First-principles data

MgSnBi2 in I-42d, (110) surface, 14.2 Å film by HSEsol => calculated Eg 0.56 eV
Mg2Zn3S5 (100) in Imm2, #44, 7.7 Å thick by rMS-RPBEl => calculated Eg 3.32 eV
Bi3SbS2Se2Te2 in Pm, #6 by evGW0@r2SCAN => calculated Eg 0.69 eV
PdAgO2 in P2/m, #10 by B3LYP => calculated Eg 1.60 eV
Ta2NbAl2, (100) film, thickness: approx. 14 Å, indexing: ordered cell, substitution: Zn for outermost Al by PBEsol => calculated Eg 0.00 eV
Zr8Sn, (110) film, about 14 Å thick ({100} on the underlying cubic axes), with Ti for the outermost Zr by HSE06 => calculated Eg 0.00 eV
Cu2SiS3, (010) film, thickness: approx. 11 Å, indexing: ordered cell, substitution: O for outermost S by HSEsol => calculated Eg 1.38 eV
K2NiCl5 in I4mm, #107 by PBEsol => calculated Eg 0.35 eV